Computed values

Q: What does DD-r²SCAN give for a vacancy of O next to a vacancy of Si in alpha-quartz SiO2 [P3221] (net spin 0 μB at charge +2 and 1 μB at charge +1, in a metastable form at charge +1) (remark: one charge is never the lowest (negative U))?
A: The mass-weighted atomic displacement between the relaxed +2 and +1 charge states is 3.44 amu^½ Å and the peak atomic displacement for the +2/+1 charge-state pair is 0.49 angstrom.

Task: estimate the optB88-vdW//r²SCAN+rVV10 result for bis(ethylcyclopentadienyl)ruthenium adsorbed on a full inhibitor layer of acetic acid (bound by AcOH → C2H3O* + O* + ½ H2; 3.9 per nm²), less one molecule per cell, on Mo(110) (clean surface) (supercell area of 1.54 nm²) (remark: not checked against measurements).
Answer: molecular ΔE_ads (negative for binding) -1.37 eV

Q: What does DFT-HSE06 give for an O atom (bonded to 2 Si at 1.62 to 1.65 Å with an angle of 149°; 1.6 Å from the defect's centre; 0.3 Å into the Si from the interface) at a regular Si-Si bond with added 2 F (charge 0; 0.6 Å into the Si from the interface) in a stack of SiO2 on Si(001) (model 3) (remark: one small model of the interface; atoms move off their sites)?
A: The ground-state IAO charge of O is -0.88 e.

Task: estimate the HSE06 (partly with r²SCAN force constants) + T-matrix and Boltzmann transport result for a titanium substitutional on indium (Ti_{In}) in zinc-blende indium arsenide (net charge +1 per defect, number density 1 x 10^20/cm^3, scattering by free charge carriers excluded) (remark: the same calculation in r2SCAN missed its lab check on dopants that give free carriers; the defect's scattering is probably a little low).
Answer: relative decrease in lattice thermal conductivity κ_L at 300 K 36 % and additional thermal resistivity at 300 K 21 m K/kW

Task: estimate the DLPNO-CCSD(T)/CBS//B3LYP-D4 plus ωB97M-V/SMD solvation result for acid hydrolysis of the Si–N bond in SiH(NH₂)₂-NHSiH₃ (a cluster model of H-rich nitride or polysilazane) by H₃O⁺ in aqueous solution (3 extra explicit H2O, [etchant] = 1 M, associative pathway) (remark: this method missed its lab check).
Answer: free energy ΔG of the fourth reaction intermediate referenced to infinitely separated reactants (adduct, 25 °C) -32.9 kJ/mol, ΔG‡ of TS5 measured from the separated reactants (3 H transfers, 25 °C) -3.2 kJ/mol, ΔG(INT5, adduct) at 25 °C relative to separated reactants -83.5 kJ/mol, TS6 Gibbs energy vs. free reactants (Si-N bond rupture, 25 °C) -67.0 kJ/mol and G(product complex) − G(separated reactants) at 25 °C -109.1 kJ/mol

Task: estimate the ωB97M-V//r²SCAN+rVV10 result for the reaction F* + aniline → NHPh* + HF on HfO₂ (amorphous, 6.7 surface F per nm²) (supercell area of 1.19 nm²) (remark: not checked against measurements; one patch of a glass that a learned potential made; the slab has a lower form).
Answer: reaction energy with the products still adsorbed, referenced to the separated reactants -0.26 eV, ΔE_r for non-interacting reactants going to non-interacting products 0.81 eV and product desorption energy 1.08 eV

Task: estimate the HSE06-D3(BJ)//r²SCAN+rVV10 result for the etch step F2(g) → F (near the surface, with no covalent bond to it) + F (on 1 B) (F2 breaking its F-F bond) on monolayer h-BN (in-plane cell area of 1.35 nm²) (remark: not checked against measurements; a spin crossing wasn't calculated).
Answer: activation barrier relative to the adsorbed reactants 0.35 eV, transition state energy E_TS referenced to the free reactants 0.45 eV and largest energy rise from any state to a later one on the reaction profile (overall barrier) 0.45 eV

Task: estimate the LAK on r²SCAN geometries result for an In atom (bonded to 6 O at 2.14 to 2.29 Å) in low-density amorphous InGaZnO₄ (5.53 g/cm³) (non-defective cell, melt-quench realization 6) (remark: such values missed their lab check, which had only other elements; a learned potential made the glass).
Answer: ¹¹⁵In NMR quadrupolar coupling parameter C_Q 164 MHz

Task: estimate the r²SCAN-D4//ωB97X-D3(BJ) result for the gas-phase dissociative ionization e⁻ + Sc(vinyl)Cl2 → Sc(vinyl)Cl + Cl⁺ + 2 e⁻ (remark: not checked against measurements).
Answer: 0 K thermochemical threshold energy 18.36 eV

Task: estimate the ωB97M-V/SMD//B3LYP-D4 result for the first transition state in the aqueous cleavage of the W-O bond of WO2(OH)-OWO2OH (a cluster model of WO3) by HF2⁻ with NH4⁺ (3 further explicit waters, etchant at 1 mol/L, its parts already together, a path on which the metal first binds the new group; at this point: W-F forms).
Answer: W-O Wiberg bond order (bond to the leaving group) 0.73, charge of the central W in Knizia's intrinsic atomic orbital scheme 2.12 e, IAO charge on the leaving O -0.83 e and W-F Wiberg bond order (forming bond) 0.03

Q: What does LAK on r²SCAN geometries give for an O atom (bonded to 3 In at 2.07 to 2.17 Å) in amorphous mixed oxide of indium, gallium and zinc in the atomic proportions 2:1:1 (non-defective cell, melt-quench realization 1) (remark: such values missed their lab check; a learned potential made the glass)?
A: The ¹⁷O quadrupole coupling C_Q (eQV_zz/h) is 4.05 MHz.

Task: estimate the RPBE result for Mn replacing Cu at the (211) twin in θ CuAl₂ (0.74 nm² per solute atom) (remark: not checked against measurements).
Answer: solute segregation energy to the energetically preferred site from a substitutional site in bulk CuAl₂ (negative if bound) -0.19 eV

Task: estimate the transition-state theory on rev-vdW-DF2//r²SCAN+rVV10 result for the etch step (*Ge)(*GeH)2GeH + HF(g) + HF(g) → (*Ge)(*GeH)2GeF + HF(g) + H2(g) (HF replacing H, with a second HF as the proton's relay) on hydrogen-terminated germanium (110) with one Ge-H bond per top-layer atom (in-plane cell area of 1.36 nm²) (remark: r2SCAN+rVV10 missed its lab check on barriers).
Answer: log10(k/s⁻¹) for barrier crossing from the adsorbed state at 25 °C -4.3, log10(k/s⁻¹) for barrier crossing from the adsorbed state at 250 °C 2.5 and log10(k/s⁻¹) for barrier crossing from the adsorbed state at 600 °C 6.0

Task: estimate the r²SCAN-D4/SMD//B3LYP-D4 result for the aqueous oxidation of the Si-Si bond of SiH2(OH)-SiH2PH2 (a cluster model of phosphorus-doped silicon) by H2O2 (stepwise oxidative pathway, 1 M etchant, 3 added explicit waters) (remark: this method missed its lab check; the change with temperature is unreliable).
Answer: log10(k_Eyring/s⁻¹) per bond at 80 °C with 1 mol/L etchant 1.2

Task: estimate the B2GP-PLYP-D3(BJ)//ωB97X-D3(BJ) result for gaseous TaOI2 (name: diiodooxotantalum) (remark: not checked against measurements; a ground state's spin is unsure; probably a little low, as the bonds to iodine come out too short).
Answer: vertical photodetachment energy of the anion 1.95 eV

Task: estimate the DLPNO-CCSD(T)/CBS//B3LYP-D4 plus ωB97M-V/SMD solvation result for the aqueous cleavage of the Si-F bond of SiF3-F by HO2⁻ (keeping its O-O bond) (3 extra explicit H2O, [etchant] = 1 M, associative pathway) (remark: this method missed its lab check).
Answer: Gibbs energy of the fourth transition state relative to the separated reactants (Si-F breaks and 3 H transfers, 25 °C) -16.0 kJ/mol and G(product complex) − G(separated reactants) at 25 °C -49.6 kJ/mol

Task: estimate the PBEsol + Boltzmann transport with a constant mean free path result for hexagonal LiCu₂Sn [P6₃/mmc] (structure optimized with r2SCAN) (remark: the same calculation in r2SCAN missed its lab check).
Answer: low-field Hall coefficient R_0 for H ∥ a at T = 295 K 2.18 ×10⁻¹⁰ m³/C, weak-field ordinary Hall constant at 295 K for a c-axis field (positive if hole-like) 3.02 ×10⁻¹⁰ m³/C and directional mean of the ordinary Hall coefficient for ω_cτ ≪ 1 at 295 K (R_H < 0 for electrons) 2.46 ×10⁻¹⁰ m³/C

Task: estimate the rev-vdW-DF2 result for H₂* -> 2 H* on Al-terminated Al₃Ta(110) (remark: this method missed its lab check).
Answer: E_TS − E_IS, with the adsorbed reactant as initial state 1.00 eV and energy of the activated complex relative to the reactant in the gas phase 0.94 eV

Q: What does r²SCAN+rVV10//rev-vdW-DF2 give for decomposition of surface-bound cyclo[C(C(CH₃)₂)CHCHC(CH₂)CHCH] to adsorbed cyclo[C(C(CH₂)(CH₃))CHCHC(CH₂)CHCH] and adsorbed H over Ru(0001) (remark: not checked against measurements)?
A: The reaction energy E_rxn, non-interacting separate adsorbates is -0.58 eV.

Task: estimate the CCSD(T)//ωB97X-D3(BJ) result for the gas-phase formation of W(OOH)F₅ and HF from WF₆ and H₂O₂ by protonolysis (remark: the same calculation in ωB97M-V missed its lab check on transition metals' reaction enthalpies).
Answer: ΔH of reaction at 298 K 8.1 kJ/mol

Task: estimate the binary-encounter-Bethe (BEB) theory on Hartree-Fock orbitals with an ωB97M-V threshold result for gaseous HfF4(NCMe) (name: (acetonitrile)tetrafluorohafnium) (remark: not checked against measurements; its ionization threshold is unsure; Hartree-Fock's electronic state may differ from DFT's).
Answer: maximum total electron ionization cross section σ_max 12.3 Å² and electron ionization (EI) cross-section peak energy 106 eV

Q: What does r²SCAN+rVV10 give for the reaction Hf(NMe2)4 → C8H23HfN4* + H* (by C-H scission; Hf(NMe2)4 = tetrakis(dimethylamido)hafnium) at a full inhibitor layer of butanethiol (bound by BuSH → C4H9S* + ½ H2; 6.1 per nm²) on Cu(111) (clean surface) (supercell area of 1.48 nm²) (remark: not checked against measurements; a surface atom is drawn up, over an unknown barrier; from a constrained structure, not a true saddle)?
A: The ΔE_TS (vs. separated reactants) is 3.42 eV and the activation energy from the adsorbed state is 3.89 eV.

Task: estimate the DFT-HSE06 result for a Si dangling bond (backed by three N) with added Br near the interface of SiO2 on Si3N4 (2.0 Å into the amorphous Si3N4 from interface 1) (remark: one site in one model; shallow levels aren't counted; a lower structure may be missing).
Answer: q for E_VBM ≤ E_F ≤ E_CBM in a-Si₃N₄ 0.00 e

Task: estimate the DFT-r2SCAN result for the Σ75 (7-51)[11-2] symmetric tilt grain boundary in rock-salt ZrN.
Answer: largest cavity radius, center to nearest nucleus 2.57 angstrom

Q: What does rev-vdW-DF2 give for the reaction CH2NH2* → CH2NH* + H* on Al-terminated RuAl(100)?
A: The d_TS(N-H), breaking bond is 1.47 angstrom, the absolute value of the transition-state imaginary frequency, frozen slab is 1254 cm⁻¹, the transition-state net Bader charge of the adsorbate is -1.37 e and the ZPE correction to E_a,fwd is -0.22 eV.

Task: estimate the DFT-r2SCAN result for a Zn atom (neighbours O at 1.95, 2.00, 2.02 and 2.02 Å; nearest metal Zn at 2.74 Å; 2.42 Å from the defect) at interstitial H (charge 0; as H on metal; nearest metals Zn at 1.7 Å, Zn at 1.7 Å, Zn at 2.4 Å, Zn at 2.7 Å and Zn at 2.8 Å) in amorphous In-Zn oxide (In:Zn = 1:5) (remark: a learned potential made the glass; this form is never the stable one in HSE06).
Answer: spin-up minus spin-down s-electron count in the atomic PAW sphere -0.002 electrons, p component of the local spin magnetization in the PAW sphere -0.002 electrons and atomic d spin population ρ_d within the PAW radius 0.001 electrons

Q: What does DFT-r2SCAN give for the (32-51) twin boundary of TaN with the WC structure (remark: not checked against measurements)?
A: The GB energy is 2.971 J m⁻² and the excess volume per unit area is 0.41 angstrom.

Task: estimate the RPBE result for the Cu adatom on pseudomorphic 2 ML Mo/Ta(110) (remark: not checked against measurements; the added element's arrangement is assumed).
Answer: E_d (hopping, easiest direction) 0.256 eV

Task: estimate the r²SCAN+rVV10 result for acetic acid adsorbed on bare Si(100), with buckled dimers (p(2×2)) (adsorbed without dissociation, 0.85/nm²) (remark: this method missed its lab check).
Answer: adsorption energy (negative if bound) -1.60 eV

Q: What does harmonic transition-state theory on r²SCAN+rVV10//rev-vdW-DF2 give for cleavage of hydrogen from surface-bound SiH₂Cl₂, with SiHCl₂ and H both staying adsorbed, on NbSi₂(10-12) terminated by silicon (remark: the same calculation in rev-vdW-DF2 missed its lab check on barriers)?
A: The log10 of the forward rate constant in s⁻¹ at 200 °C is 13.0, the log10 of the forward rate constant in s⁻¹ at 300 °C is 13.1, the log10 of the forward rate constant in s⁻¹ at 400 °C is 13.1, the log₁₀(k_−1/s⁻¹), reverse step, per site with θ = 1 for each reacting adsorbate, T = 300 °C is 8.4 and the log10 of the reactive uptake coefficient per gas-surface collision at T = 300 °C is 0.0.

Q: What does DFT-r2SCAN give for Zn at the Σ11 (113)[1-10] symmetric tilt grain boundary in fcc Ir (substituting for Ir, 8.16 solute atoms per nm²)?
A: The d_min(Zn-Ir) is 2.53 angstrom, the minimum Zn-Zn internuclear distance is 2.72 angstrom, the Bader charge q_B of the Zn impurity is 0.58 e and the solute-induced expansion normal to the boundary (relative to the clean boundary) is -0.07 angstrom.

Task: estimate the DD-PBE0 on HSE06 geometries result for interstitial nitrogen (Nᵢ) in corundum (alumina) (charge +2, spin 1/2, about C1 symmetry, nucleus: O with 1 N at 1.33 Å and 3 Al at 1.90 to 2.13 Å, 1.33 Å from the atom with the most spin) (remark: a lower, rearranged state exists).
Answer: ¹⁷O isotropic hyperfine coupling constant -11.2 MHz, anisotropic ¹⁷O hyperfine coupling constant b (A∥ = a + 2b) -20.8 MHz, ¹⁷O quadrupolar coupling constant C_Q -11.5 MHz and spin-up minus spin-down electron count in the atom's Voronoi cell 0.097 electrons